{"formula": "BaSrTi2O6", "sg": "No. 123", "case": "+0.75% uniaxial strain along [001]", "xc": "PET-OMAD-S (machine-learned potential)", "energy relative to the unstrained structure [meV per atom]": 0.546, "σ_uniaxial (tensile > 0) [GPa]": 1.905}
{"formula": "Nb5C2N3", "sg": "R-3m", "case": "+2% biaxial strain in the (10-10) plane", "xc": "PET-OMAD-S (machine-learned potential)", "energy relative to the unstrained structure [meV per atom]": 11.40, "mean biaxial stress (tension positive) [GPa]": 8.446}